At the r²SCAN+D3(BJ) level, ordered In$_{0.25}$Ga$_{0.75}$Se$_{0.625}$S$_{0.375}$ (No. 156) (-0.75% biaxial strain in the (0001) plane) shows an energy relative to the unstrained cell of 1.169 meV/atom and a mean in-plane stress, positive in tension of -0.937 GPa.
At the PBE+D3(BJ) level, trigonal selenium (No. 154) (-1.5% uniaxial strain along [1-100]) shows an energy relative to the unstrained cell of 0.446 meV/atom and a uniaxial stress, positive in tension of -0.355 GPa.
At the PET-MAD-S 1.6 (machine-learned potential) level, ordered Sn$_{0.375}$Si$_{0.125}$Ge$_{0.5}$ (No. 156) (+1% biaxial strain in the (0001) plane) shows an energy relative to the unstrained cell of 1.928 meV/atom and a mean in-plane stress, positive in tension of 1.123 GPa.
At the revTPSS level, cubic Ca$_3$PCl$_3$ (+2.4% shear strain between [110] and [001]) shows an energy relative to the unstrained cell of 1.005 meV/atom and a shear stress of 0.510 GPa.
According to PET-OMAD-S (machine-learned potential), ordered In$_{0.25}$Ga$_{0.75}$N (No. 156) (+1% biaxial strain in the (0001) plane, other dimensions held) has an energy relative to the unstrained cell of 2.863 meV/atom and a mean in-plane stress, positive in tension of 3.654 GPa.
At the PBE level, CuAu-ordered Ga$_{0.5}$Al$_{0.5}$N (-2% biaxial strain in the (001) plane) shows an energy relative to the unstrained cell of 7.810 meV/atom and a mean in-plane stress, positive in tension of -5.652 GPa.
At the r2SCAN level, antiperovskite AlTi$_3$N (+3% uniaxial strain along [110]) (remark: doubtful) shows an energy relative to the unstrained cell of 1.949 meV/atom.
At the PBE level, Ba6In5N (R-3c) (-3.6% biaxial strain in the (11-20) plane) shows an energy relative to the unstrained cell of 13.85 meV/atom and a mean in-plane stress, positive in tension of -1.675 GPa.
At the MACE-MPA-0 (machine-learned potential) level, ordered Mg$_{0.5}$Hg$_{0.5}$Se (No. 160) (-0.8% biaxial strain in the (0001) plane) shows an energy relative to the unstrained cell of 0.931 meV/atom and a mean in-plane stress, positive in tension of -0.649 GPa.
At the MACE-MPA-0+D3(BJ) (machine-learned potential) level, Ga$_5$InAs$_6$ (No. 156) (-1% uniaxial strain along [0001]) shows an energy relative to the unstrained cell of 0.997 meV/atom and a uniaxial stress, positive in tension of -1.346 GPa.
According to SevenNet-0 (machine-learned potential), laffittite (HgAgAsS$_3$) (-1.6% biaxial strain in the (010) plane) has an energy relative to the unstrained cell of 1.249 meV/atom and a mean in-plane stress, positive in tension of -0.516 GPa.
According to MACE-MPA-0 (machine-learned potential), K4AlTaCl12 (R-3m) (+2.4% biaxial strain in the (10-10) plane, other dimensions held) (remark: doubtful: it relaxed to a cell whose proportions differ from the given one's by over 8%) has an energy relative to the unstrained cell of 1.574 meV/atom and a mean in-plane stress, positive in tension of 0.302 GPa.
According to LDA, ZnMg$_5$O$_6$ (No. 65) (-0.5% biaxial strain in the (001) plane) has an energy relative to the unstrained cell of 0.497 meV/atom and a mean in-plane stress, positive in tension of -1.736 GPa.
At the EAM (force field) level, delta-Ni$_2$Al$_3$ (-0.8% uniaxial strain along [0001]) shows an energy relative to the unstrained cell of 0.271 meV/atom and a uniaxial stress, positive in tension of -0.707 GPa.
According to PET-OMAD-S (machine-learned potential), W4Mo (R-3m) (+2% biaxial strain in the (0001) plane, other dimensions held) has an energy relative to the unstrained cell of 24.29 meV/atom and a mean in-plane stress, positive in tension of 11.92 GPa.
According to PET-OMat-S (machine-learned potential), Sn$_2$Pd$_2$Eu (No. 129) (-0.75% biaxial strain in the (100) plane) has an energy relative to the unstrained cell of 0.790 meV/atom and a mean in-plane stress, positive in tension of -0.728 GPa.